{"compound": "Ti2PaSi2C", "space_group": "P4/mmm", "method": "r2SCAN meta-GGA", "ρ_calc [g/cm³]": 6.96, "formation energy ΔE_cp relative to the most competing phases [meV atom⁻¹]": 29, "cohesive energy per atom [eV atom⁻¹]": 6.20, "DOS at the Fermi level [per eV per atom]": 0.83}
{"compound": "Be23Ca3Si4", "space_group": "P321", "method": "r2SCAN meta-GGA", "net magnetic moment μ [μ_B/atom]": 0.0}
{"compound": "tetragonal TcSrO3", "method": "r2SCAN meta-GGA", "formation energy [eV atom⁻¹]": -2.4}
{"compound": "VSnF8", "space_group": "C2/m", "method": "r²SCAN+rVV10", "shear elastic modulus [GPa]": 46, "Young's modulus of elasticity [GPa]": 109}
{"compound": "ordered Zr0.5Ti0.5Re", "space_group": "Fm-3m", "method": "r2SCAN meta-GGA", "compression modulus [GPa]": 221}
{"compound": "Ga5Pt13", "space_group": "C2/m", "method": "DFT (PBE)", "ρ_calc [g/cm³]": 17.32, "formation energy ΔE_cp relative to the most competing phases [meV atom⁻¹]": 19, "cohesive energy per atom [eV atom⁻¹]": 5.18, "DOS at the Fermi level [per eV per atom]": 0.57}
{"compound": "Sn2Pt2Pa", "space_group": "P2_1/m", "method": "r2SCAN meta-GGA", "ρ_calc [g/cm³]": 12.95, "formation energy ΔE_cp relative to the most competing phases [meV atom⁻¹]": 139, "cohesive energy per atom [eV atom⁻¹]": 5.48, "DOS at the Fermi level [per eV per atom]": 0.61}
{"compound": "Pd4Rh5Ti2Mg", "space_group": "Pmm2", "method": "r2SCAN meta-GGA", "net magnetic moment μ [μ_B/atom]": 0.0}
{"compound": "In2PtLa", "space_group": "Cmcm", "method": "r2SCAN meta-GGA", "volume per atom [Å³/atom]": 24}
{"compound": "YIn", "space_group": "Cmcm", "method": "r2SCAN meta-GGA", "formation energy [eV atom⁻¹]": -0.6}
{"compound": "V2SiO4", "space_group": "Fd-3m", "method": "DFT (PBE)", "ρ_calc [g/cm³]": 4.62, "formation energy ΔE_cp relative to the most competing phases [meV atom⁻¹]": 163, "cohesive energy per atom [eV atom⁻¹]": 6.14}
{"compound": "SnAs2S", "space_group": "Pmn2_1", "method": "HSE06 hybrid DFT", "theoretical bandgap [eV]": 0.8}
{"compound": "TaBa2AgO6", "space_group": "Fm-3m", "method": "HSE06 hybrid DFT", "theoretical bandgap [eV]": 1.7}
{"compound": "TaCo8", "space_group": "I4/mmm", "method": "r2SCAN meta-GGA", "net magnetic moment μ [μ_B/atom]": 1.3}
{"compound": "Zn3PI2Br", "space_group": "Pm", "method": "HSEsol", "theoretical bandgap [eV]": 2.6}
{"compound": "In2Ca3Si3O12 garnet", "method": "r2SCAN meta-GGA", "net magnetic moment μ [μ_B/atom]": 0.0}